Calculated properties

According to LAK, Ge2SiN4 (space group Pm, monoclinic) has a mean electron effective mass of 0.33 electron masses.

At the r²SCAN level, ordered Ge0.5Si0.5O2 (space group P21/c, monoclinic) ([001] axis strained uniaxially by +2.25%) shows a mean electron effective mass of 0.37 electron masses.

At the revPBE level, GeC4Si3 (space group P3m1) (at 10 GPa) shows a mean electron effective mass of 0.48 electron masses.

According to r²SCAN, Sr2H2ClBr (space group P4mm, tetragonal) has a mean electron effective mass of 0.51 electron masses.

At the PBEsol level, Al3InP4 (space group P-43m) shows a mean electron effective mass of 0.46 electron masses.

At the PBE level, ordered Si2.5Ge0.5N4 (space group Pm, monoclinic) shows a mean electron effective mass of 0.46 electron masses.

According to PBE, rubidium strontium tin bromide (Rb2SrSnBr6) (space group P21/c, monoclinic) has a mean electron effective mass of 0.33 electron masses.

According to WC, PbMgSeTe (space group P3m1, trigonal) has a mean electron effective mass of 0.40 electron masses.

According to GLLB-SC, scandium yttrium indium oxide (Sc2YInO6) (space group R3, rhombohedral) (biaxially strained by +0.5% in the (0001) plane) has a mean electron effective mass of 0.56 electron masses.

According to PBE, strontium iron hafnium oxide (SrFe2HfO6) (space group R3, rhombohedral) (biaxially strained by +1% in the (0001) plane) (remark: doubtful) has a mean electron effective mass of 4.74 electron masses.

According to PBEsol, ordered Sr0.5Ca0.5HfO3 (space group Pmm2, orthorhombic) has a mean electron effective mass of 0.74 electron masses.

According to PBE, indium gold oxide (InAu7O4) (space group C2/m, monoclinic) (biaxially strained by +2% in the (100) plane) has a mean electron effective mass of 0.71 electron masses.

At the PBE level, lithium titanium molybdenum oxide (Li2TiMoO6) (space group R3, rhombohedral) (biaxially strained by +3% in the (11-20) plane) (remark: doubtful) shows a mean electron effective mass of 1.93 electron masses.

According to PBE, ordered LiTa0.5Nb0.5O3 (space group R3, rhombohedral) (uniaxially strained by +3% along [0001], zero transverse strain) (remark: doubtful) has a mean electron effective mass of 1.47 electron masses.

According to PBEsol, Cs2PbSnF6 (space group P4/mmm) has a mean electron effective mass of 0.37 electron masses.

At the LDA level, MgGeZn2O4 (space group Cm, monoclinic) shows a mean electron effective mass of 0.66 electron masses.

According to rev-vdW-DF2, ZrGe4SiN8 (space group C2/m, monoclinic) has a mean electron effective mass of 0.17 electron masses.

According to LAK, Sr2CaTi3O9 (space group P4/mmm) has a mean electron effective mass of 0.62 electron masses.

According to r²SCAN, ordered AlAs0.875Sb0.125 (space group Pm, monoclinic) ([010] axis strained uniaxially by +1.2%) has a mean electron effective mass of 0.31 electron masses.

According to revPBE, ordered Sc0.75In0.25N (space group Cmmm, orthorhombic) ([001] axis strained uniaxially by +2%) has a mean electron effective mass of 0.33 electron masses.

At the LDA level, Ga6P5As (space group C222) (remark: doubtful) shows a mean electron effective mass of 0.39 electron masses.

According to LDA, HfSn2SiO8 (space group Cmm2, orthorhombic) ([010] axis strained uniaxially by -2.25%) has a mean electron effective mass of 0.32 electron masses.

At the PBEsol+U level, strontium lead titanium oxide (SrPbTi2O6) (space group I4mm, tetragonal) (remark: doubtful) shows a mean electron effective mass of 0.78 electron masses.

At the r²SCAN level, Rb6ClBr5 (space group C2/m, monoclinic) shows a mean electron effective mass of 0.34 electron masses.